Task: estimate the ωB97X-D3(BJ) result for gaseous Ir(iPr-amd)(CO)2⁻ (doublet, anion of: dicarbonyl(N,N'-diisopropylacetamidinato)iridium).
Answer: shortest Ir-N distance (center to ligand) 2.182 Å, longest Ir-N distance (center to ligand) 2.197 Å, Ir-C distance (center to ligand) 1.834 Å, C-Ir-C angle 96 degrees, smallest C-Ir-N angle 105 degrees and largest C-Ir-N angle 155 degrees